Calculated properties

crystal & space group & case & functional & remark & formation energy [eV] \\
\hline
tetragonal IrPt$_2$Ni$_3$Al$_6$ & P4mm & neutral vacancy on the Pt sublattice (VPt) (next to 8 Al, 1 Ni and 5 Pt), 48-site supercell, all Δμ = 0 relative to the elemental phases & optB86b-vdW & doubtful: it includes the strain energy of another functional's geometry & 1.24 \\
rhombohedral Zn$_2$In$_3$AlO$_8$ & R-3m & neutral O interstitial (O$_{i}$), 28-site supercell, all Δμ = 0 relative to the elemental phases & SevenNet-0 (machine-learned potential) & - & 1.61 \\
tetragonal MgYPd$_2$ & P4/mmm & neutral vacancy on the Y sublattice (VY), 32-site supercell, all Δμ = 0 relative to the elemental phases & OFR2 & doubtful: it includes the strain energy of another functional's geometry & 2.49 \\
tetragonal Zr$_2$AuZn & P4/mmm & neutral Zn-on-Au antisite defect (ZnAu), 32-site supercell, all Δμ = 0 relative to the elemental phases & SOGGA & doubtful: it includes the strain energy of another functional's geometry & 0.53 \\
triclinic Ga$_5$Al$_2$As$_2$Sb$_5$ & P1 & neutral vacancy on the Al sublattice (VAl) (next to 4 Sb), 28-site supercell, all Δμ = 0 relative to the elemental phases & vdW-DF-C09 & doubtful: it includes the strain energy of another functional's geometry & 1.73 \\
tetragonal BaAuIn$_2$Ge & I4mm & neutral In-on-Au antisite defect (InAu), 25-site supercell, all Δμ = 0 relative to the elemental phases & r2SCAN & - & 0.89 \\
Ni2Zr3Ge4 & C2/m & neutral Ge vacancy (3-fold site), 27-atom cell, from the pure elements & LDA & doubtful: it includes the strain energy of another functional's geometry & 3.16 \\
Zr4CoGa & P4/mcc & neutral Zr-on-Ga antisite, 24-atom cell, from the pure elements & BEEF-vdW & doubtful: it includes the strain energy of another functional's geometry & 1.87 \\
orthorhombic Zr$_3$IrN & Cmcm & neutral vacancy on the Ir sublattice (VIr), 30-site supercell, all Δμ = 0 relative to the elemental phases & HSE06 & doubtful: it includes the strain energy of another functional's geometry & 3.37 \\
monoclinic CsHPtF$_6$ & C2 & neutral vacancy on the F sublattice (VF) (site 3 of 3), 36-site supercell, all Δμ = 0 relative to the elemental phases & r2SCAN & - & 2.56 \\
LaNi3GaB & P-31m & neutral Ni-on-B antisite, 36-atom cell, from the pure elements & r2SCAN & - & 1.95 \\
Mg3Y3Au2Al & P-62m & neutral Mg vacancy, 27-atom cell, from the pure elements & WC & doubtful: it includes the strain energy of another functional's geometry & 0.48 \\
rhombohedral MgFeCr$_3$AlO$_8$ & R3m & neutral vacancy on the Cr sublattice (VCr), 28-site supercell, all Δμ = 0 relative to the elemental phases & vdW-DF-C09 & not the ground state; doubtful: it includes the strain energy of another functional's geometry & 3.57 \\
rhombohedral RuPtAl$_4$ & R-3m & neutral Ru-on-Al antisite defect (RuAl) (10-fold site), 24-site supercell, all Δμ = 0 relative to the elemental phases & r2SCAN & - & 1.70 \\
trigonal Sc$_3$N$_2$ & P-3m1 & neutral vacancy on the Sc sublattice (VSc) (3-fold site), supercell of 35 atoms, under scandium-rich conditions & PET-OMat-S (machine-learned potential) & - & 2.90 \\
monoclinic SnGe$_4$ & Cm & neutral vacancy on the Ge sublattice (VGe) (site 8 of 8), supercell of 30 atoms, under germanium-rich conditions & PBEsol & - & 1.66 \\